* SrSbAsO6 (space group P312): LAK (remark: doubtful) harmonic mean of the directional hole effective masses 4.155 m_e
* Fr₂AgAsCl₆ (space group Fm-3m, cubic), -2.4% equibiaxial strain in (001): MS-B86bl strain energy per atom 1.623 meV per atom, mean in-plane stress σ_∥ (positive = tensile) -0.480 GPa
* MgSeO₄ (space group I-4, tetragonal): HSE06 atomic volume 19.2 Å³ per atom
* MnIr₃ (space group Pm-3m, cubic): LDA atomic volume 13.1 Å³ per atom
* P3O4Br (space group P4/mmm): M06 calculated direct gap E_g,dir 1.710 eV
* Ti₂InC MAX phase, +3.6% biaxial strain parallel to (10-10), zero out-of-plane strain: PBEsol N(E) within ~0.2 eV of E_F 0.330 states/eV per atom, mean in-plane stress σ_∥ (positive = tensile) 10.12 GPa
* MoRu₂ (space group C2/c, monoclinic), at the lattice parameters of MoNi₂: PBEsol ⟨d_NN⟩ 2.530 Å, mean Ru-site bond distance (CN = 12) 2.564 Å
* infinite-layer SrCuO₂ (space group P4/mmm, tetragonal): HISS calculated electronic band gap 0.00 eV; vs measured: SrCuO2 (phase not stated): optical gap = 1.8 eV